rhombohedral BiK<sub>3</sub>F<sub>6</sub> in R-3, temperature: 300; PET-OMAD, anharmonic (SCPH), at 300 K (on a structure that the potential relaxed and DFT didn't); SCPH atomic volume at 300 K using a machine learning interatomic potential 20.99 Å^3/atom